Computed values

When SiCl2* decomposition to SiCl* + Cl* over Ni/Si-terminated NiSi(111) with 13.0 atoms/nm² of predeposited silicon (1.16 nm² cell) is calculated with harmonic transition-state theory on rev-vdW-DF2 (remark: this method missed its lab check on clean surfaces' barriers), the log10 of the forward rate constant in s⁻¹ (200 °C) is 6.7, the log10 of the forward rate constant in s⁻¹ (300 °C) is 7.8, the log10 of the forward rate constant in s⁻¹ (400 °C) is 8.5, the log10 of the backward rate constant in s⁻¹ (300 °C, per site at unit coverages) is 6.1 and the log10 of the reaction probability per collision from the gas (300 °C) is 0.0.

We ran harmonic transition-state theory on r²SCAN+rVV10//rev-vdW-DF2 on splitting of chemisorbed SiH2F2 into adsorbed SiH2F and a fluorine adatom on Si-terminated CoSi2(111) (remark: the same calculation in rev-vdW-DF2 missed its lab check on barriers) and found that its log10 of the forward rate constant in s⁻¹ (200 °C) is 2.7, its log10 of the forward rate constant in s⁻¹ (300 °C) is 4.3, its log10 of the forward rate constant in s⁻¹ (400 °C) is 5.4, its log10 of the backward rate constant in s⁻¹ (300 °C, per site at unit coverages) is 0.3 and its log10 of the reaction probability per collision from the gas (300 °C) is -9.0.

We ran harmonic transition-state theory on rev-vdW-DF2 on the reaction Mo((CH3)3CN)2(N(CH3)2)2(NH2)* → Mo((CH3)3CN)2(HN(CH3)2)(N(CH3)2)(NH)* on Mo/N-terminated β-Mo2N(001) (remark: this method missed its lab check on barriers; the program warned about an electronic state; a much lower path may exist) and found that its log10 of the forward rate constant in s⁻¹ (200 °C) is -7.8, its log10 of the forward rate constant in s⁻¹ (300 °C) is -3.9, its log10 of the forward rate constant in s⁻¹ (400 °C) is -1.1 and its log10 of the backward rate constant in s⁻¹ (300 °C) is -2.7.

We ran harmonic transition-state theory on r²SCAN+rVV10//rev-vdW-DF2 on SiH3CH3 dissociation into CH3 and SiH3 on the Si-terminated (011) surface of IrSi (lattice axes b < a < c) (remark: the same calculation in rev-vdW-DF2 missed its lab check on barriers; it probably has a faster way to split; further bonds break past the saddle) and found that its log10 of the forward rate constant in s⁻¹ (200 °C) is -3.4, its log10 of the forward rate constant in s⁻¹ (300 °C) is -0.7, its log10 of the forward rate constant in s⁻¹ (400 °C) is 1.2, its log10 of the backward rate constant in s⁻¹ (300 °C, per site at unit coverages) is -15.4 and its log10 of the reaction probability per collision from the gas (300 °C) is -11.9.

When the reaction O2* → 2 O* on Si-terminated Mo5Si3(110) is calculated with harmonic transition-state theory on rev-vdW-DF2 (remark: this method missed its lab check on barriers; it probably has a faster way to split), the log10 of the forward rate constant in s⁻¹ (200 °C) is 12.9, the log10 of the forward rate constant in s⁻¹ (300 °C) is 13.0, the log10 of the forward rate constant in s⁻¹ (400 °C) is 13.1, the log10 of the backward rate constant in s⁻¹ (300 °C, per site at unit coverages) is -25.1 and the log10 of the reaction probability per collision from the gas (300 °C) is 0.0.

When the reaction N2* → 2 N* on Si-terminated C54-TiSi2(111) is calculated with harmonic transition-state theory on r²SCAN+rVV10//rev-vdW-DF2 (remark: the same calculation in rev-vdW-DF2 missed its lab check on barriers), the log10 of the forward rate constant in s⁻¹ (200 °C) is 3.9, the log10 of the forward rate constant in s⁻¹ (300 °C) is 5.2, the log10 of the forward rate constant in s⁻¹ (400 °C) is 6.2, the log10 of the backward rate constant in s⁻¹ (300 °C, per site at unit coverages) is -12.7 and the log10 of the reaction probability per collision from the gas (300 °C) is -7.6.

We ran harmonic transition-state theory on RPBE//rev-vdW-DF2 on Si2H6(ads) → SiH3SiH2(ads) + H(ads) on Mo(110) at a Si precoverage of 10.7 nm⁻² (1.12 nm² cell) (remark: the reactant is unbound in this method, so this means little) and found that its log10 of the forward rate constant in s⁻¹ (200 °C) is 9.6, its log10 of the forward rate constant in s⁻¹ (300 °C) is 10.0 and its log10 of the forward rate constant in s⁻¹ (400 °C) is 10.3.

When the reaction cyclo[C(CHC)CCHCHCH]* → cyclo[CCCHCHCH]* + CHC* on Al-terminated RuAl(100) is calculated with harmonic transition-state theory on r²SCAN+rVV10//rev-vdW-DF2 (remark: the same calculation in rev-vdW-DF2 missed its lab check on barriers), the log10 of the forward rate constant in s⁻¹ (200 °C) is 1.0, the log10 of the forward rate constant in s⁻¹ (300 °C) is 3.2, the log10 of the forward rate constant in s⁻¹ (400 °C) is 4.7 and the log10 of the backward rate constant in s⁻¹ (300 °C, per site at unit coverages) is 3.5.

We ran harmonic transition-state theory on optB88-vdW//rev-vdW-DF2 on the reaction Ti(CH3CH(CH3)O)3(NH2)* → Ti(CH3CH(CH3)O)3(NH)* + H* on N/Ti-terminated TiN(100) (remark: the same calculation in rev-vdW-DF2 missed its lab check on barriers) and found that its log10 of the forward rate constant in s⁻¹ (200 °C) is -1.2, its log10 of the forward rate constant in s⁻¹ (300 °C) is 1.3, its log10 of the forward rate constant in s⁻¹ (400 °C) is 3.0 and its log10 of the backward rate constant in s⁻¹ (300 °C, per site at unit coverages) is 6.5.

When MoCl2* + H* → MoCl* + HCl* on Si-terminated tetragonal MoSi2(112) is calculated with harmonic transition-state theory on optB88-vdW//rev-vdW-DF2 (remark: the same calculation in rev-vdW-DF2 missed its lab check on barriers), the log10 of the forward rate constant in s⁻¹ (200 °C, per site at unit coverages) is -4.7, the log10 of the forward rate constant in s⁻¹ (300 °C, per site at unit coverages) is -1.4, the log10 of the forward rate constant in s⁻¹ (400 °C, per site at unit coverages) is 0.9 and the log10 of the backward rate constant in s⁻¹ (300 °C, per site at unit coverages) is 10.2.

We ran harmonic transition-state theory on optB88-vdW//rev-vdW-DF2 on splitting of chemisorbed SiBr2Cl into adsorbed SiBr2 and a chlorine adatom on Si-terminated NbSi2(10-12) (remark: the same calculation in rev-vdW-DF2 missed its lab check on barriers) and found that its log10 of the forward rate constant in s⁻¹ (200 °C) is 10.0, its log10 of the forward rate constant in s⁻¹ (300 °C) is 10.4, its log10 of the forward rate constant in s⁻¹ (400 °C) is 10.7 and its log10 of the backward rate constant in s⁻¹ (300 °C, per site at unit coverages) is 8.3.

We ran harmonic transition-state theory on rev-vdW-DF2 on the reaction (MeCp)* + O* → cyclo[C(CH2)CHCHCHCH]* + OH* on Ir(111) (remark: this method missed its lab check on barriers; the barrier may be too low, as DFT didn't follow the whole path) and found that its log10 of the forward rate constant in s⁻¹ (200 °C, per site at unit coverages) is 2.5, its log10 of the forward rate constant in s⁻¹ (300 °C, per site at unit coverages) is 4.3, its log10 of the forward rate constant in s⁻¹ (400 °C, per site at unit coverages) is 5.6 and its log10 of the backward rate constant in s⁻¹ (300 °C, per site at unit coverages) is 2.1.

When the reaction SiHF3* → SiHF2* + F* on Si-terminated MnP-type RhSi(011) (axes b < a < c) is calculated with harmonic transition-state theory on rev-vdW-DF2 (remark: this method missed its lab check on barriers; only an estimate, as no saddle converged), the log10 of the forward rate constant in s⁻¹ (200 °C) is 12.6, the log10 of the forward rate constant in s⁻¹ (300 °C) is 12.3, the log10 of the forward rate constant in s⁻¹ (400 °C) is 12.2, the log10 of the backward rate constant in s⁻¹ (300 °C, per site at unit coverages) is 4.0 and the log10 of the reaction probability per collision from the gas (300 °C) is -0.9.

We ran harmonic transition-state theory on optB88-vdW//rev-vdW-DF2 on the reaction CCCHO* → CCCO* + H* on Rh(211) (remark: the same calculation in rev-vdW-DF2 missed its lab check on barriers) and found that its log10 of the forward rate constant in s⁻¹ (200 °C) is 9.2, its log10 of the forward rate constant in s⁻¹ (300 °C) is 9.9, its log10 of the forward rate constant in s⁻¹ (400 °C) is 10.4 and its log10 of the backward rate constant in s⁻¹ (300 °C, per site at unit coverages) is 5.1.

When the reaction CHC(CH)O* → CHC(C)O* + H* on Ru(10-15) is calculated with harmonic transition-state theory on r²SCAN+rVV10//rev-vdW-DF2 (remark: the same calculation in rev-vdW-DF2 missed its lab check on barriers), the log10 of the forward rate constant in s⁻¹ (200 °C) is 10.6, the log10 of the forward rate constant in s⁻¹ (300 °C) is 11.0, the log10 of the forward rate constant in s⁻¹ (400 °C) is 11.4 and the log10 of the backward rate constant in s⁻¹ (300 °C, per site at unit coverages) is 6.6.

We ran harmonic transition-state theory on optB88-vdW//rev-vdW-DF2 on bond scission in SiHBr2* yielding SiHBr* + Br* on Si-terminated TiSi(210) (axes chosen so that b < c < a) (remark: the same calculation in rev-vdW-DF2 missed its lab check on barriers) and found that its log10 of the forward rate constant in s⁻¹ (200 °C) is 11.9, its log10 of the forward rate constant in s⁻¹ (300 °C) is 12.1, its log10 of the forward rate constant in s⁻¹ (400 °C) is 12.2 and its log10 of the backward rate constant in s⁻¹ (300 °C, per site at unit coverages) is 11.2.

We ran harmonic transition-state theory on optB88-vdW//rev-vdW-DF2 on the dissociation of adsorbed CHCHCCHO into adsorbed CHCHCCH and O on Cu(111) (remark: the same calculation in rev-vdW-DF2 missed its lab check on barriers) and found that its log10 of the forward rate constant in s⁻¹ (200 °C) is -6.9, its log10 of the forward rate constant in s⁻¹ (300 °C) is -3.4, its log10 of the forward rate constant in s⁻¹ (400 °C) is -0.9 and its log10 of the backward rate constant in s⁻¹ (300 °C, per site at unit coverages) is 4.7.

When the reaction Pt(MeCp)(CH3)3* → Pt(MeCp)(CH3)2* + CH3* on Si-terminated PtSi(011) (axes b < a < c) is calculated with harmonic transition-state theory on r²SCAN+rVV10//rev-vdW-DF2 (remark: the same calculation in rev-vdW-DF2 missed its lab check on barriers), the log10 of the forward rate constant in s⁻¹ (200 °C) is 6.4, the log10 of the forward rate constant in s⁻¹ (300 °C) is 7.6, the log10 of the forward rate constant in s⁻¹ (400 °C) is 8.4, the log10 of the backward rate constant in s⁻¹ (300 °C, per site at unit coverages) is -19.9 and the log10 of the reaction probability per collision from the gas (300 °C) is -0.4.

We ran harmonic transition-state theory on r²SCAN+rVV10//rev-vdW-DF2 on the reaction Ti(N(CH3)2)4* → Ti(N(CH3)2)3* + N(CH3)2* on Al-terminated Al3Ti(110) (remark: the same calculation in rev-vdW-DF2 missed its lab check on barriers; the barrier may be too low, as DFT didn't follow the whole path) and found that its log10 of the forward rate constant in s⁻¹ (200 °C) is 7.9, its log10 of the forward rate constant in s⁻¹ (300 °C) is 8.9, its log10 of the forward rate constant in s⁻¹ (400 °C) is 9.6, its log10 of the backward rate constant in s⁻¹ (300 °C, per site at unit coverages) is -4.3 and its log10 of the reaction probability per collision from the gas (300 °C) is -0.4.

When the reaction AlH2(CH3)* → AlH(CH3)* + H* on Al/Sc-terminated Al3Sc(111) is calculated with harmonic transition-state theory on rev-vdW-DF2 (remark: this method missed its lab check on barriers), the log10 of the forward rate constant in s⁻¹ (200 °C) is 13.0, the log10 of the forward rate constant in s⁻¹ (300 °C) is 13.0, the log10 of the forward rate constant in s⁻¹ (400 °C) is 13.0, the log10 of the backward rate constant in s⁻¹ (300 °C, per site at unit coverages) is 10.1 and the log10 of the reaction probability per collision from the gas (300 °C) is 0.0.

When the reaction CuI* + Al* → AlI* + Cu* on Al-terminated θ-CuAl2(001) is calculated with harmonic transition-state theory on r²SCAN+rVV10//rev-vdW-DF2 (remark: the same calculation in rev-vdW-DF2 missed its lab check on barriers; the saddle is only one stage's, and another may be higher; a lower minimum lies just before the saddle; DFT didn't follow the whole path), the log10 of the forward rate constant in s⁻¹ (200 °C, per site at unit coverages) is 8.9, the log10 of the forward rate constant in s⁻¹ (300 °C, per site at unit coverages) is 9.7 and the log10 of the forward rate constant in s⁻¹ (400 °C, per site at unit coverages) is 10.1.

When F loss from Ta(NH2)F5* to give Ta(NH2)F4* and F* on the N-terminated (10-11) facet of epsilon-TaN is calculated with harmonic transition-state theory on RPBE//rev-vdW-DF2 (remark: a bond is so stretched that an adsorbate may be little more than its pieces; the path may not begin at the reactant's pose; the saddle is mainly another motion than the bond's breaking), the log10 of the forward rate constant in s⁻¹ (200 °C) is 13.0, the log10 of the forward rate constant in s⁻¹ (300 °C) is 13.1 and the log10 of the forward rate constant in s⁻¹ (400 °C) is 13.1.

We ran harmonic transition-state theory on optB88-vdW//rev-vdW-DF2 on the dissociation of adsorbed CoCl2 into adsorbed CoCl and Cl on the Al/Co-terminated CoAl(110) surface (remark: the same calculation in rev-vdW-DF2 missed its lab check on barriers; it probably has a faster way to split; no saddle was found on the path) and found that its log10 of the forward rate constant in s⁻¹ (200 °C) is 13.0, its log10 of the forward rate constant in s⁻¹ (300 °C) is 13.1, its log10 of the forward rate constant in s⁻¹ (400 °C) is 13.1 and its log10 of the reaction probability per collision from the gas (300 °C) is 0.0.

When the ligand detachment step Al(N(CH3)3)(a) → Al(a) + N(CH3)3(a) on the Ni(111) slab is calculated with harmonic transition-state theory on RPBE//rev-vdW-DF2, the log10 of the forward rate constant in s⁻¹ (200 °C) is 3.2, the log10 of the forward rate constant in s⁻¹ (300 °C) is 5.0, the log10 of the forward rate constant in s⁻¹ (400 °C) is 6.2 and the log10 of the backward rate constant in s⁻¹ (300 °C, per site at unit coverages) is 12.1.

When the reaction HCO* → CH* + O* on Al/Rh-terminated RhAl(110) is calculated with harmonic transition-state theory on optB88-vdW//rev-vdW-DF2 (remark: the same calculation in rev-vdW-DF2 missed its lab check on barriers), the log10 of the forward rate constant in s⁻¹ (200 °C) is 1.7, the log10 of the forward rate constant in s⁻¹ (300 °C) is 3.7, the log10 of the forward rate constant in s⁻¹ (400 °C) is 5.0 and the log10 of the backward rate constant in s⁻¹ (300 °C, per site at unit coverages) is 0.8.